Calculated properties

The reaction MoCl5 → MoCl4* + Cl* at a full inhibitor layer of 3-hexyne (bound by hexyne + H* → C6H11*; 2.5 per nm²) on a-HfO2 (6.7 OH/nm²) (1.19 nm² supercell) was studied in r2SCAN+rVV10 (remark: an unconfirmed saddle; includes a rearrangement of the surface; one patch of a glass that a learned potential made), where its QTAIM charge of the reacting Hf atom at the transition state equals 2.69 e, its QTAIM charge of the reacting O atom at the transition state equals -1.33 e, its QTAIM charge of the reacting Mo atom at the transition state equals 1.88 e and its QTAIM charge of the reacting Cl atom at the transition state equals -0.57 e.